Simulation summary

Within HSE06, the (010) face of orthorhombic AuPd₅ [Cmmm] (film thickness 11.7 Å) is found to have a computed E_gap of 0.0 eV.
Within PBEsol, the (100) surface of MnCo5Ga2 [I4/mmm] (8.0 Å film) is found to have a computed E_gap of 0.0 eV.
orthorhombic Cu₄Co₃ [Imm2] was studied in r2SCAN+rVV10, where its computed E_gap equals 0.0 eV.
CaAu5Ga [I-4m2] was studied in HSE06, where its computed E_gap equals 0.0 eV.
Within HISS, monoclinic Bi₂AsS₂ [C2/m] is found to have a computed E_gap of 0.9 eV.
A (100)-oriented slab of Tc₂P₃ (≈10 Å thick, P → Sb substitution at the outermost P sites) was studied in HSE12, where its computed E_gap equals 0.0 eV.
The (110) face of tetragonal AuMoZr₂ [P4/mmm] (film thickness 9.6 Å) was studied in r2SCAN, where its computed E_gap equals 0.0 eV.
The (100) face of tetragonal Au₂GdSi₂ [I4/mmm] (film thickness 6.3 Å) was studied in r2SCAN, where its computed E_gap equals 0.0 eV.